With r2SCAN, we obtain for rhombohedral ordered In₀.₇₅Al₀.₂₅P₀.₇₅Sb₀.₂₅ (R3m, #160) (+2.25% shear strain between [0001] and [11-20]) a minimum optical phonon frequency ω_min at the Γ point (imaginary modes negative) of 34.59 cm-1.

Experimentally, unstrained SnO2 (P42/mnm) has a thermal conductivity of 30.3 W/(m K) (ceramic, 311 K, 98% SnO2, bulk density 6.62 g/cm3). Experimentally, unstrained SnO2 (rutile, P42/mnm) has a thermal conductivity of 55 W/(m K) (in the basal plane). Experimentally, unstrained SnO2 (tetragonal, P42/mnm) has a thermal conductivity of 51.4 W/(m K) (single crystal, along c, 298 K, laser flash). With PBEsol, we obtain for tetragonal rutile SnO₂ (-3% uniaxial strain along [110]) a minimum optical phonon frequency ω_min at the Γ point (imaginary modes negative) of 79.71 cm-1, an average κL at 300 K of 34.12 W m-1 K-1, a κph(300 K) perpendicular to the c axis of 29.92 W m-1 K-1, a κL along the c axis at 300 K of 42.53 W m-1 K-1 and an orientation-averaged phonon thermal conductivity at 300 K for isotopically pure material of 35.64 W m-1 K-1.

With LDA, we obtain for TiPdNiAl (F-43m) a minimum optical phonon frequency ω_min at the Γ point (imaginary modes negative) of 85.95 cm-1.

Calculations on trigonal Ag₂GaAl₂ intermetallic (P3̄m1, #164) with HSE06 yield a minimum optical phonon frequency ω_min at the Γ point (imaginary modes negative) of 58.05 cm-1.

Calculations on orthorhombic Au₃Ag₄ intermetallic (Immm, #71) (+3.6% uniaxial strain along [010]) with PBEsol yield a minimum optical phonon frequency ω_min at the Γ point (imaginary modes negative) of 30.13 cm-1.

With PBEsol, we obtain for monoclinic lutetium indium gallium nitride (LuIn₄GaN₆) (C2/m, #12) a minimum optical phonon frequency ω_min at the Γ point (imaginary modes negative) of -33.18 cm-1.

Calculations on tetragonal cesium strontium tin telluride (Cs₂SrSnTe₄) (I4̄2m, #121) (on the lattice of Rb2SrSnTe4) with PBEsol yield a minimum optical phonon frequency ω_min at the Γ point (imaginary modes negative) of 37.38 cm-1.

With PBEsol, we obtain for hexagonal niobium nickel germanide (NbNiGe) (P6̄2m, #189) a minimum optical phonon frequency ω_min at the Γ point (imaginary modes negative) of 115.6 cm-1.

With r2SCAN, we obtain for rhombohedral BeZn₄S₄Se (R3m, #160) a minimum optical phonon frequency ω_min at the Γ point (imaginary modes negative) of 46.54 cm-1, a relative permittivity εr (electronic contribution, averaged over directions) of 5.484, a directionally averaged long-wavelength refractive index of 2.342 and a ne − no of 0.024.

With PET-OMat-S (machine-learned potential), we obtain for rhombohedral CdScAsSe (R3m, #160) a minimum optical phonon frequency ω_min at the Γ point (imaginary modes negative) of 32.99 cm-1.

With HSE06, we obtain for In2CO (R-3m) a minimum optical phonon frequency ω_min at the Γ point (imaginary modes negative) of 51.66 cm-1.

Calculations on powellite (CaMoO₄) (+1% biaxial strain in the (110) plane) with r2SCAN yield a minimum optical phonon frequency ω_min at the Γ point (imaginary modes negative) of 111.4 cm-1.